Crystal  Symmetry  Case  Method  Result
Al2PAs  P-4m2  -  GW (G0W0@PBE)  theoretical band-gap energy 1.9 eV
HfAl2SrO6  R32  at 16 GPa  r²SCAN  volumetric strain -6.801 %